First-principles data

NiAs-type molybdenum mononitride by LAK -> density of states within about 0.2 eV of the Fermi level 0.462 states/eV per atom, mean Fermi velocity 7.157 10⁵ m/s
PtSn4 (Ccce), +0.5% biaxial strain in the (001) plane by GGA-PBEsol -> density of states within about 0.2 eV of the Fermi level 0.328 states/eV per atom, energy relative to the unstrained cell 0.283 meV/atom, mean in-plane stress, positive in tension 0.606 GPa
Ga₃P₂Sb (P3m1, No. 156) by PBEsol+D3 -> density of states within about 0.2 eV of the Fermi level 0.031 states/eV per atom
ZrMoCN (P3m1), +4.5% shear strain between [0001] and [11-20] by r²SCAN -> density of states within about 0.2 eV of the Fermi level 0.680 states/eV per atom, mean Fermi velocity 3.293 10⁵ m/s
IrMoO₅ (Amm2, No. 38), +1.2% biaxial strain in the (001) plane by LDA -> density of states within about 0.2 eV of the Fermi level 0.277 states/eV per atom, energy relative to the unstrained cell 6.880 meV/atom, mean in-plane stress, positive in tension 6.895 GPa
Li3Sb (P4/mmm) by PBEsol+D3(BJ) -> density of states within about 0.2 eV of the Fermi level 0.457 states/eV per atom, mean Fermi velocity 5.536 10⁵ m/s
zinc blende titanium monoantimonide by GGA-PBEsol -> density of states within about 0.2 eV of the Fermi level 1.436 states/eV per atom, mean Fermi velocity 2.079 10⁵ m/s, energy relative to the P63/mmc structure 822.9 meV/atom
L12 Ni₃Pt (Pm3̄m, No. 221) by GGA-PBE -> density of states within about 0.2 eV of the Fermi level 1.520 states/eV per atom, mean Fermi velocity 2.663 10⁵ m/s, spin polarisation near the Fermi level -66.56 %, largest spin moment on one atom 0.727 μB
ordered PdSi₀.₂₅Ge₀.₇₅ (I4mm, No. 107) by PBE+rVV10L -> density of states within about 0.2 eV of the Fermi level 0.255 states/eV per atom
Pb₂TiNbO₆ (P4/mmm, No. 123) by r²SCAN -> density of states within about 0.2 eV of the Fermi level 0.233 states/eV per atom
Sn2Si3CGe4 (Imm2), +2% biaxial strain in the (001) plane by r²SCAN -> density of states within about 0.2 eV of the Fermi level 0.094 states/eV per atom, energy relative to the unstrained cell 7.397 meV/atom, mean in-plane stress, positive in tension 2.763 GPa
delta-AuSn (P63/mmc) by RPBE -> density of states within about 0.2 eV of the Fermi level 0.344 states/eV per atom, mean Fermi velocity 11.19 10⁵ m/s